{"compound": "In4WO5", "space_group": "P-3m1", "method": "r²SCAN", "net magnetization [μ_B/atom]": 0.13}
{"compound": "Ti2MnO6", "space_group": "I4_1md, No. 109", "method": "r²SCAN+U", "net magnetization [μ_B/atom]": 0.00}
{"compound": "Ni2CoMnGe2", "space_group": "P-3m1, No. 164", "method": "r²SCAN", "net magnetization [μ_B/atom]": 0.00}
{"compound": "NiMnP", "space_group": "P-62m, No. 189", "method": "r²SCAN", "net magnetization [μ_B/atom]": 0.00}
{"compound": "MoAl2O6", "space_group": "P1, No. 1", "method": "r²SCAN", "net magnetization [μ_B/atom]": 0.00}
{"compound": "Ni2Mn2SiSb", "space_group": "I-42d, No. 122", "method": "r²SCAN", "net magnetization [μ_B/atom]": 1.21}
{"compound": "Ti4RuGe", "space_group": "P-3m1", "method": "r²SCAN", "remark": "the magnetic order is undecided", "net magnetization [μ_B/atom]": 0.10}
{"compound": "Na2NiO2", "space_group": "I4/mmm", "method": "r²SCAN+U", "net magnetization [μ_B/atom]": 0.00}